First-principles data

La5AgTe4 (space group Immm) / r2SCAN+rVV10 / states at the Fermi level per eV per atom of its element (Ag 4d): 0.064 / states at the Fermi level per eV per atom of its element (La 5d): 0.91 / states at the Fermi level per eV per atom of its element (La 4f): 0.13 / states at the Fermi level per eV per atom of its element (Te 5s): 0.006 / states at the Fermi level per eV per atom of its element (Te 5p): 0.067
ordered Hg0.5Zn0.5S (space group Cm) / r²SCAN / bulk over shear modulus: 2.91 / longitudinal sound speed: 4.02 km/s / transverse sound speed: 1.95 km/s / mean sound speed: 2.19 km/s / Debye temperature: 231 K / minimum lattice thermal conductivity: 0.55 W/(m K)
TbZnSn2 (space group P4/nmm) / r²SCAN / reflectance (450 nm): 59 % / reflectance (550 nm): 55 % / reflectance (633 nm): 54 % / reflectance (650 nm): 53 %
PrRuSn (space group Pnma) / r²SCAN / wavelength (dip in reflectance): 390 nm / reflectance (dip in reflectance): 44 %
Ba3Al2Si2 (space group Immm) / r²SCAN / states at the Fermi level: 0.39 per eV per atom
Bi2Au5F21 (space group P-1) / r²SCAN / mean Bader charge (Bi): 2.39 e / mean Bader charge (Au): 1.57 e / mean Bader charge (F): -0.60 e
Ba2Ti3S8 (space group C2/m) / r2SCAN+rVV10 / distance to the next valence band: 0.03 eV
YNiIn (space group P-62m) / r²SCAN / shear modulus: 32.6 GPa / Young's modulus: 87.6 GPa / Poisson ratio: 0.34 / density: 7.26 g/cm³ / hydrostatic bulk modulus: 93.0 GPa / universal anisotropy index: 1.2
HfTi4Ta3N8 (space group R-3m) / r²SCAN / states at Fermi level with spin-orbit coupling: 0.44 per eV per atom / cohesive energy with spin-orbit coupling: 6.93 eV/atom
KEuIrH6 (space group F-43m) / r²SCAN / electron effective mass: 0.68 electron masses
Fe2TiCl8 (space group C2/m) / r2SCAN+U+rVV10 / calculated band gap: 1.24 eV
MnV2O5 (space group Cmcm) / r2SCAN+U / mean Bader charge (Mn): 1.63 e / mean Bader charge (V): 2.18 e / mean Bader charge (O): -1.20 e
RbCrP2Se3S4 (space group C2) / r2SCAN+rVV10 / bulk over shear modulus: 1.88 / longitudinal sound speed: 3.43 km/s / transverse sound speed: 1.91 km/s / mean sound speed: 2.13 km/s / Debye temperature: 215 K / minimum lattice thermal conductivity: 0.46 W/(m K)
Ga2SnBr6 (space group R3) / r2SCAN+SOC / valence spin splitting: 0.00 meV / conduction spin splitting: 170 meV
Mn2V3O8 (space group C2/m) / r2SCAN+U / electron density of states mass: 8.3 m_e / effective density of conduction states at 300 K: 6e+20 per cm³ / distance to the next conduction band of its spin: 0.22 eV / hole mass: 5.1 m_e / hole density of states mass: 7.8 m_e / effective density of valence states at 300 K: 5.5e+20 per cm³
La3Pt4Ga2 (space group C2/m) / r²SCAN / width of hyperbolic range: 0.00 eV / mean interband ε2 from 800 to 2500 nm: 36
La2Pd4CuSb3 (space group P-4m2) / r²SCAN / states at the Fermi level per eV per atom of its element (La 5d): 0.51 / states at the Fermi level per eV per atom of its element (La 4f): 0.085 / states at the Fermi level per eV per atom of its element (Pd 4d): 0.20 / states at the Fermi level per eV per atom of its element (Cu 3d): 0.080 / states at the Fermi level per eV per atom of its element (Sb 5s): 0.019 / states at the Fermi level per eV per atom of its element (Sb 5p): 0.31
HfNi15Sb4 (space group P4/mmm) / r²SCAN / magnetisation: 0.044 T / spin polarisation at Fermi level: 16 %
Cr(O2)F4 (space group P-1) / r2SCAN+rVV10 / largest spin moment within a sphere: 1.68 μB
MgCrP2O7 (space group C2) / r2SCAN+U shifted to the HSE06 gap / refractive index at long wavelengths: 1.65 / electronic permittivity: 2.71 / refractive index at 589 nm: 1.66 / birefringence at long wavelengths: 0.029 / birefringence at 589 nm: 0.031 / Abbe number: 73
Ca5Pd2 (space group C2/c) / r²SCAN / states at the Fermi level per eV per atom of its element (Ca 3d): 0.44 / states at the Fermi level per eV per atom of its element (Pd 4d): 0.071
Sc12FeAl3 (space group Cmmm) / r²SCAN / electrons per atom (filled shells, Sc 3d): 1.9 / band centre from the Fermi level (filled shells, Sc 3d): -1.14 eV / electrons per atom (filled shells, Fe 3d): 6.5 / band centre from the Fermi level (filled shells, Fe 3d): -2.85 eV / electrons per atom (filled shells, Al 3p): 2.8 / band centre from the Fermi level (filled shells, Al 3p): -1.86 eV
La2AuGa7 (space group P4mm) / r²SCAN / volume: 20.5 Å³ per atom
Ca2InGa2 (space group Cmmm) / r²SCAN / resistivity times mean free path along worst axis: 16.3 ×10⁻¹⁶ Ω m²